When Hf2MnAu [P4/mmm] is calculated with r2SCAN meta-GGA, the mean Bader atomic volume of hafnium is 15.9 Å3, the mean Bader atomic volume of manganese is 18.1 Å3 and the mean Bader atomic volume of gold is 24.2 Å3.

When orthorhombic Ti₂CeLaO₆ [Pmn2₁, orthorhombic] is calculated with r²SCAN+U, the mean Bader atomic volume of lanthanum is 17.6 Å3, the mean Bader atomic volume of cerium is 17.1 Å3, the mean Bader atomic volume of titanium is 7.8 Å3 and the mean Bader atomic volume of oxygen is 12.5 Å3.

When Ba2Au5Ge [Imm2] is calculated with r2SCAN meta-GGA, the mean Bader atomic volume of barium is 27.5 Å3, the mean Bader atomic volume of gold is 29.4 Å3 and the mean Bader atomic volume of germanium is 17.7 Å3.

We ran r²SCAN+rVV10 on monoclinic LaTlGeS₄ [P2₁/m, monoclinic] and found that its mean Bader atomic volume of thallium is 30.1 Å3, its mean Bader atomic volume of lanthanum is 21.0 Å3, its mean Bader atomic volume of germanium is 12.1 Å3 and its mean Bader atomic volume of sulfur is 29.3 Å3.

We ran r²SCAN+rVV10 on Cs3MoS3 [C2/m] and found that its mean Bader atomic volume of cesium is 38.3 Å3, its mean Bader atomic volume of molybdenum is 17.3 Å3 and its mean Bader atomic volume of sulfur is 36.1 Å3.

When SrP3 [C2/m] is calculated with r2SCAN meta-GGA, the mean Bader atomic volume of strontium is 19.0 Å3 and the mean Bader atomic volume of phosphorus is 23.4 Å3.

We ran r2SCAN meta-GGA on orthorhombic Ga₃AuBa [Cmcm, orthorhombic] and found that its mean Bader atomic volume of barium is 25.6 Å3, its mean Bader atomic volume of gold is 27.3 Å3 and its mean Bader atomic volume of gallium is 19.7 Å3.

When Tb3Ni6Al2 [Im-3m] is calculated with r2SCAN meta-GGA, the mean Bader atomic volume of terbium is 18.4 Å3, the mean Bader atomic volume of nickel is 16.2 Å3 and the mean Bader atomic volume of aluminum is 11.1 Å3.

We ran r2SCAN meta-GGA on orthorhombic Rh₂LaGe [Cmcm, orthorhombic] and found that its mean Bader atomic volume of lanthanum is 21.0 Å3, its mean Bader atomic volume of rhodium is 20.8 Å3 and its mean Bader atomic volume of germanium is 15.7 Å3.

We ran r2SCAN meta-GGA on orthorhombic Ir₂Rh₂FeY₂B₄ [Fmmm, orthorhombic] and found that its mean Bader atomic volume of yttrium is 13.9 Å3, its mean Bader atomic volume of iron is 11.8 Å3, its mean Bader atomic volume of rhodium is 16.4 Å3, its mean Bader atomic volume of iridium is 17.8 Å3 and its mean Bader atomic volume of boron is 8.8 Å3.

When Cs2ThMo3O12 [Pnnm] is calculated with r2SCAN meta-GGA, the mean Bader atomic volume of cesium is 37.5 Å3, the mean Bader atomic volume of thorium is 17.2 Å3, the mean Bader atomic volume of molybdenum is 10.6 Å3 and the mean Bader atomic volume of oxygen is 17.4 Å3.

We ran r²SCAN+U on tetragonal NiRb₂F₄ [I4/mmm, tetragonal] and found that its mean Bader atomic volume of rubidium is 24.3 Å3, its mean Bader atomic volume of nickel is 8.7 Å3 and its mean Bader atomic volume of fluorine is 14.2 Å3.